{"compound": "YWB4", "space_group": "Pbam, orthorhombic", "system": "temperature: 300, mass of: B, mass: 24.0", "method": "Boltzmann equation in r2SCAN, with B's mass set to 24", "off-diagonal share of the phonon thermal conductivity at room temperature from r2SCAN Boltzmann transport with one atomic species assigned a different mass [%]": 0.88, "four-phonon scattering fraction for heat-carrying modes at room temperature from the Boltzmann transport equation with r2SCAN and an altered atomic mass for one element [%]": 1.1, "mean free path above which phonons carry half of the heat at room temperature (Boltzmann transport equation, r²SCAN, altered mass for one element) [nm]": 159.8, "lattice thermal conductivity along the a axis at room temperature from the Boltzmann transport equation in r2SCAN with the atomic mass of one element changed [W/mK]": 24.47, "b-direction κph at room temperature from the Peierls–Boltzmann equation at the r²SCAN level, with one element assigned a different atomic mass [W/mK]": 21.56, "r²SCAN Boltzmann transport lattice thermal conductivity κ_lat along c at room temperature with an artificial mass for one element [W/mK]": 30.52}
{"compound": "CoAlO3", "space_group": "R3c", "system": "temperature: 300, mass of: Co, mass: 27.0", "method": "Boltzmann equation in r2SCAN, with Co's mass set to 27", "off-diagonal share of the phonon thermal conductivity at room temperature from r2SCAN Boltzmann transport with one atomic species assigned a different mass [%]": 0.39, "four-phonon scattering fraction for heat-carrying modes at room temperature from the Boltzmann transport equation with r2SCAN and an altered atomic mass for one element [%]": 2.2, "mean free path above which phonons carry half of the heat at room temperature (Boltzmann transport equation, r²SCAN, altered mass for one element) [nm]": 89.7, "lattice thermal conductivity along the a axis at room temperature from the Boltzmann transport equation in r2SCAN with the atomic mass of one element changed [W/mK]": 59.27, "b-direction κph at room temperature from the Peierls–Boltzmann equation at the r²SCAN level, with one element assigned a different atomic mass [W/mK]": 59.27, "r²SCAN Boltzmann transport lattice thermal conductivity κ_lat along c at room temperature with an artificial mass for one element [W/mK]": 72.06}
{"compound": "3R-CuAlO2", "system": "temperature: 300, grain: 20, mass of: Cu, mass: 23.0", "method": "Boltzmann equation in r2SCAN, with Cu's mass set to 23", "off-diagonal share of the phonon thermal conductivity at room temperature from r2SCAN Boltzmann transport with one atomic species assigned a different mass [%]": 0.30, "four-phonon scattering fraction for heat-carrying modes at room temperature from the Boltzmann transport equation with r2SCAN and an altered atomic mass for one element [%]": 8.5, "mean free path above which phonons carry half of the heat at room temperature (Boltzmann transport equation, r²SCAN, altered mass for one element) [nm]": 65.7, "lattice thermal conductivity along the a axis at room temperature from the Boltzmann transport equation in r2SCAN with the atomic mass of one element changed [W/mK]": 59.19, "b-direction κph at room temperature from the Peierls–Boltzmann equation at the r²SCAN level, with one element assigned a different atomic mass [W/mK]": 59.19, "r²SCAN Boltzmann transport lattice thermal conductivity κ_lat along c at room temperature with an artificial mass for one element [W/mK]": 83.00}
{"compound": "Al2WO6", "space_group": "P-31m, trigonal", "system": "temperature: 300, grain: 20, mass of: W, mass: 27.0", "method": "Boltzmann equation in r2SCAN, with W's mass set to 27", "off-diagonal share of the phonon thermal conductivity at room temperature from r2SCAN Boltzmann transport with one atomic species assigned a different mass [%]": 2.04, "four-phonon scattering fraction for heat-carrying modes at room temperature from the Boltzmann transport equation with r2SCAN and an altered atomic mass for one element [%]": 3.7, "mean free path above which phonons carry half of the heat at room temperature (Boltzmann transport equation, r²SCAN, altered mass for one element) [nm]": 35.5, "lattice thermal conductivity along the a axis at room temperature from the Boltzmann transport equation in r2SCAN with the atomic mass of one element changed [W/mK]": 29.63, "b-direction κph at room temperature from the Peierls–Boltzmann equation at the r²SCAN level, with one element assigned a different atomic mass [W/mK]": 29.63, "r²SCAN Boltzmann transport lattice thermal conductivity κ_lat along c at room temperature with an artificial mass for one element [W/mK]": 34.53}